First-principles data

compound & symmetry & case & functional & remark & formation energy [eV per atom] \\
\hline
VMoS$_{3}$Se & #8 & - & r2SCAN+D3(BJ) & - & -1.0 \\
U$_{2}$Ce$_{2}$B$_{3}$C$_{5}$ & #25 & - & r²SCAN & - & -0.4 \\
Ga$_{4}$La$_{3}$ & #71 & - & PBEsol & - & -0.6 \\
MnPdSrGe$_{2}$ & #119 & - & HSE06 & doubtful: it includes the strain energy of another functional's geometry & -0.6 \\
MoReTiS$_{3}$Se$_{3}$ & #8 & - & PET-OMAD-S (machine-learned potential) & doubtful: it includes the strain energy of another functional's geometry & -0.8 \\
MgKSbBr$_{4}$Cl$_{2}$ & #5 & - & HSE06 & - & -1.4 \\
AgLaS$_{2}$O$_{8}$ & #164 & - & SevenNet-0 (machine-learned potential) & - & -1.8 \\
Cd$_{2}$RbCsP$_{2}$ & #164 & - & PET-MAD-S 1.6 (machine-learned potential) & - & -0.5 \\
IrFeTa$_{6}$ & #200 & - & AM05 & doubtful: it includes the strain energy of another functional's geometry & -0.3 \\
AgBSe$_{2}$ & #122 & - & MS1 & - & -0.1 \\
SbAsTe$_{3}$ & #12 & 2D sheet, 1L nanosheet & r2SCAN+D4 & doubtful: it includes the strain energy of another functional's geometry & 0.0 \\
IrPtSn4 & P4/mmm & - & r2SCAN+rVV10 & - & -0.4 \\
Ba$_{3}$P$_{2}$O$_{2}$Se$_{6}$ & #164 & - & r²SCAN & - & -1.7 \\
Ga$_{2}$AgNaSe$_{4}$ & #82 & - & PBEsol & - & -0.6 \\
AuAgAs$_{2}$O$_{4}$ & #6 & - & HSE06+D3(BJ) & doubtful: it includes the strain energy of another functional's geometry & -0.6 \\
Al$_{2}$Zn$_{2}$Mg & #139 & - & r²SCAN & - & 0.0 \\
Ba3SrO4 & Amm2 & - & HSE06 & - & -2.6 \\
o-FeLuO$_{3}$ & - & - & r2SCAN+rVV10 & doubtful: it includes the strain energy of another functional's geometry & -2.8 \\
Lu$_{2}$SrBa$_{2}$O$_{5}$Te & #139 & - & r²SCAN & - & -3.2 \\
Ni$_{2}$BaP$_{2}$O$_{8}$ & #148 & - & GAM & doubtful: it includes the strain energy of another functional's geometry & -1.8 \\
Ag2GaBS4 & I-4 & - & HSE06 & - & -0.5 \\
ullmannite-type BiIrTe & - & - & LDA & doubtful: it includes the strain energy of another functional's geometry & -0.2 \\
In3Cu2Co2Sb3 & P3m1 & - & BEEF-vdW & doubtful: it includes the strain energy of another functional's geometry & 0.1 \\
Hg$_{6}$CdZnTe$_{8}$ & #6 & - & PET-MAD-S 1.6 (machine-learned potential) & - & -0.3 \\
W$_{3}$TaGeSi$_{7}$ & #99 & - & SevenNet-l3i5 (machine-learned potential) & - & -0.3 \\
IrCo$_{3}$Mo$_{12}$ & #202 & - & r²SCAN & - & 0.0 \\
Sc2CF2 & R-3m & - & r2SCAN+D3(BJ) & - & -2.7 \\
Sn$_{2}$Zn$_{2}$Ag$_{3}$CuS$_{8}$ & #1 & - & LDA & doubtful: it includes the strain energy of another functional's geometry & -0.4 \\
La2Pd6Ga & C2/m & - & r²SCAN & - & -0.9 \\
ZnAg$_{2}$SiS$_{4}$ & #31 & - & r²SCAN & - & -0.6 \\
BaMgO2 & P4/nmm & - & PBEsol & - & -2.7 \\
Ga$_{4}$In$_{3}$CdZn$_{4}$ & #107 & - & r²SCAN & - & 0.1 \\